DFT results

With LAK on r2SCAN geometries, we obtain for an In atom (neighbours O at 2.06, 2.13, 2.17, 2.19, 2.21 and 2.43 Å; nearest metal Ga at 3.02 Å; 4.19 Å from the defect) at an O vacancy (charge +1; the missing O was bonded to 1 Ga and 3 Zn; nearest metals Ga at 1.6 Å, Zn at 2.0 Å, Zn at 2.7 Å, Zn at 2.8 Å and Ga at 3.6 Å) in a-InGaZnO4 (remark: not checked against measurements; a learned potential made the glass; the isotropic part lacks core polarization; this form is never the stable one in HSE06) an isotropic hyperfine parameter a for In-115 of 18.3 MHz, a principal hyperfine parameter A_ii of ¹¹⁵In (smallest in magnitude) of 17.0 MHz, a principal ¹¹⁵In hyperfine coupling constant of intermediate magnitude of 17.5 MHz and a principal ¹¹⁵In hyperfine coupling constant of greatest magnitude of 20.5 MHz.